Computed values

Compound, Space group, Functional, Remark, net magnetization [μB per atom], measured
Mo5Nb7In4O24, Pm, r²SCAN, -, 0.00, -
Ti5ZrN5, P1, r²SCAN, -, 0.00, -
CsSbSe2, P-1, r2SCAN+rVV10, -, 0.00, -
ZnOsWMg, F-43m, r²SCAN, -, 0.00, -
MnMg4O5, I4/m, r2SCAN+rVV10, -, 0.00, -
In2AsSe, P4/mmm, r²SCAN, -, 0.00, -
NbAlBr8, Cmcm, r2SCAN+rVV10, -, 0.00, -
Ca2Tl2Te3, R-3m, r2SCAN+rVV10, -, 0.00, -
Co9Ge, P2_1/m, r²SCAN, -, 1.54, -
Cu3As (copper(I) arsenide), Cmcm, r²SCAN, -, 0.00, -
CoTe3, P-31m, r2SCAN+rVV10, -, 0.00, -
CuFeS2, Pna21, r²SCAN, -, 0.00, -
GaZr2Sb3, P-4m2, r²SCAN, -, 0.00, -
InTa4C3, P6_3/mmc, r²SCAN, -, 0.00, -
Ti2Zr2C3As, P6_3/mmc, r²SCAN, -, 0.00, -
Fe (elemental iron), Pmmm, r²SCAN, -, 2.68, Fe (Im-3m): saturation moment per atom = 2.221 μB (extrapolated to 0 K)
Ac2Ba2Si2O9, P2_1/c, r²SCAN, -, 0.00, -
IrLa2Si3, Fmmm, r2SCAN+rVV10, -, 0.00, -
Ir2CaSi2, P4/nmm, r²SCAN, -, 0.00, -
KSbO3 (potassium metaantimonate), Pm-3m, r2SCAN+rVV10, -, 0.00, -
PbLa2O4, R-3m, r²SCAN, -, 0.00, -
VMnO4, Cmcm, r2SCAN+U, -, 0.00, -
Li3GdI6, C2/m, r²SCAN, the magnetic order is undecided, 0.70, -
Nb2N3, P-4m2, GGA-PBEsol, -, 0.00, -
B2AsP, I-42d, HSE06+D3, -, 0.00, -
NiGe7V8O32, Fmm2, r2SCAN+U, -, 0.00, -
Hf4Mg4Sc8As15Te, P4mm, r²SCAN, -, 0.00, -
Nb9Rb4O16, Fmm2, r²SCAN, -, 0.00, -
Ir4CdBa3K8O16, C2, r2SCANh, -, 0.00, -
LuLa2LiSi2O8F2, P-1, r²SCAN, -, 0.00, -
PdRuW, R-3m, GGA-PBEsol, -, 0.00, -
BaLa4Al3Si7, P-6m2, r²SCAN, -, 0.00, -